Task: estimate the DFT (r2SCAN) result for Ba6Ag3N (space group P21/c).
Answer: heat of formation -0.28 eV per atom

Task: estimate the DFT (r2SCAN) result for CaSc3Se4 (space group Cmmm).
Answer: heat of formation -1.90 eV per atom

Q: What does DFT (r2SCAN) give for La<sub>3</sub>PdAg<sub>3</sub> intermetallic (space group Imm2)?
A: The heat of formation is -0.40 eV per atom.

Task: estimate the DFT (r2SCAN) result for YNb<sub>2</sub>Fe<sub>2</sub> intermetallic (space group I4/mmm).
Answer: heat of formation 0.16 eV per atom

Q: What does DFT (r2SCAN) give for WMoCo<sub>6</sub> intermetallic (space group Pmm2)?
A: The heat of formation is 0.11 eV per atom.

Q: What does DFT (r2SCAN) give for RbTl2RuF8 (space group P2/m)?
A: The heat of formation is -2.17 eV per atom.

Q: What does DFT (r2SCAN) give for lanthanum manganese rhodium phosphide (LaMnRhP<sub>2</sub>) (space group I-4m2)?
A: The heat of formation is -1.11 eV per atom.

Task: estimate the DFT (r2SCAN) result for LiPaAsN (space group P4/nmm).
Answer: heat of formation -1.51 eV per atom

Q: What does DFT (r2SCAN) give for TiNb<sub>14</sub>Sn intermetallic (space group P4/mmm)?
A: The heat of formation is -0.03 eV per atom.

Task: estimate the DFT (r2SCAN) result for Ba<sub>2</sub>Zn<sub>3</sub>Sb<sub>2</sub>O<sub>2</sub> (space group I4/mmm).
Answer: heat of formation -1.34 eV per atom

Q: What does r²SCAN+rVV10 give for Cs2CuI2Cl4 (space group I4/mmm)?
A: The heat of formation is -1.31 eV per atom.

Q: What does r²SCAN+rVV10 give for Fr2PbPoSe (space group P21/m)?
A: The heat of formation is -0.90 eV per atom.

Q: What does r²SCAN+U give for cesium lithium nickel fluoride (Cs<sub>2</sub>Li<sub>2</sub>NiF<sub>6</sub>) (space group C2/m)?
A: The heat of formation is -2.82 eV per atom.

Task: estimate the DFT (r2SCAN) result for CaRh<sub>2</sub>Al<sub>2</sub> intermetallic (space group P4/nmm).
Answer: heat of formation -0.84 eV per atom

Q: What does r²SCAN+rVV10 give for cesium silver zirconium telluride (CsAg<sub>3</sub>ZrTe<sub>4</sub>) (space group P2<sub>1</sub>/m)?
A: The heat of formation is -0.66 eV per atom.

Q: What does r²SCAN+U give for Li2MgVF6 (space group R3)?
A: The heat of formation is -3.31 eV per atom.

Task: estimate the DFT (r2SCAN) result for TmPdAl (space group Pnma).
Answer: heat of formation -0.95 eV per atom

Q: What does DFT (r2SCAN) give for FeRuIr<sub>3</sub> intermetallic (space group C2/m)?
A: The heat of formation is -0.05 eV per atom.

Q: What does DFT (r2SCAN) give for Cu2NiPSe4 (space group P1)?
A: The heat of formation is -0.16 eV per atom.

Task: estimate the DFT (r2SCAN) result for Y<sub>2</sub>NiRh intermetallic (space group P2<sub>1</sub>/m).
Answer: heat of formation -0.61 eV per atom

Q: What does DFT (r2SCAN) give for MgTiPd<sub>2</sub>Al<sub>2</sub> intermetallic (space group P-3m1)?
A: The heat of formation is -0.62 eV per atom.

Task: estimate the DFT (r2SCAN) result for V<sub>5</sub>Ru<sub>2</sub>Rh intermetallic (space group I4/mmm).
Answer: heat of formation -0.34 eV per atom

Task: estimate the r²SCAN+U result for Co<sub>2</sub>Mn<sub>3</sub>Cr(PO<sub>4</sub>)<sub>6</sub> (space group P1).
Answer: heat of formation -2.21 eV per atom

Task: estimate the DFT (r2SCAN) result for calcium titanium sulfide (CaTi<sub>2</sub>S<sub>4</sub>) (space group P-1).
Answer: heat of formation -1.82 eV per atom